Computed values

the V3Be2Si (112) surface [Cmcm] was studied in r2SCAN, where its WF equals 4.38 eV.

Within r2SCAN, the Ti3Al5 (001) surface [C2/m] is found to have a WF of 4.49 eV.

The (0001) surface of Mg2Ti4N3 [R-3m] was studied in r2SCAN, where its WF equals 4.23 eV.

Within r2SCAN, the BaZr2Ir3PtAl2 (001) surface [P4/nmm] is found to have a WF of 1.85 eV.